IrCo₃GeSi₃ (space group R3), at 5 GPa by PET-OMat-S (machine-learned potential) (remark: without LO-TO splitting) → maximum zone-center phonon frequency (no LO-TO splitting) 407 cm⁻¹
In₂GaP₃ (space group P3m1) by r2SCAN+D4 → E_f -0.38 eV/atom
ordered Ta₀.₇₅Nb₀.₂₅C (space group C2/m), +0.8% uniaxial deformation along [010] by DFT-PBEsol → volume 11.0 Å³/atom
RbGaF₄ (space group I-4m2) by PET-MAD-S 1.6 (machine-learned potential) → compression modulus 24 GPa